At the PBEsol level, the band of the bend of OH bonded to Si (the higher in wavenumber of 2 such; one mode per cell) at the reacting site before the step Zn-O-H* + Hf(NMe2)4 → Zn-O-Hf(NMe2)3* + HNMe2 (earlier: ZnMe2 binds at O-H and loses Me as CH4, then H2O replaces the grafted group's Me with OH, releasing CH4) on Q³ α-cristobalite SiO₂(101) surface (4.9 SiOH nm⁻²) (1.6 nm² cell) (remark: not checked against measurements) shows an infrared intensity per cell for polarization perpendicular to the surface of 12 km/mol.